DFT results

When a wurtzite Al0.67Sc0.33N(0001) film sandwiched between Ti-terminated TiN(111) electrodes under short-circuit conditions (8 cation planes thick, ordered alloy with zigzag chains of the rarer cation, rock-salt TiN strained to fit the film, abrupt single-domain model, polarized from bottom to top, with one N moved from the film's outermost layer into the electrode at the top interface, one per 55 Å², neutral cell) is calculated with RPBE on r2SCAN+rVV10 geometries (remark: not checked against measurements; the electrode is strained by up to 5.6%), the N transfer energy from the film into the electrode is 7.73 eV. We ran RPBE on r2SCAN+rVV10 geometries on a wurtzite-type AlN(0001) layer contacted on both sides by grounded RuAl(110) electrodes (8 cation planes thick, CsCl-type RuAl strained to fit the film, abrupt single-domain model, polarized from bottom to top, with one N moved from the film's outermost layer into the electrode at the bottom interface, one per 83 Å², neutral cell) (remark: not checked against measurements; the electrode is strained by up to 6.2%) and found that its N transfer energy from the film into the electrode is 2.23 eV. We ran LDA on r2SCAN+rVV10 geometries on a parallel-plate capacitor of wurtzite-type Al0.67Sc0.33N(0001) with both Al(111) plates grounded (8 cation planes thick, ordered alloy with zigzag chains of the rarer cation, fcc Al strained to fit the film, abrupt single-domain model, polarized from bottom to top, with one N moved from the film's outermost layer into the electrode at the bottom interface, one per 55 Å², neutral cell) (remark: not checked against measurements; an electrode reconstructed) and found that its N transfer energy from the film into the electrode is 1.67 eV.